Simulation summary

r2SCAN+U run on Ce6OsBr10 (P-1) finished: NN Ce–Os separation = 2.74 Å, NN Ce–Br separation = 2.91 Å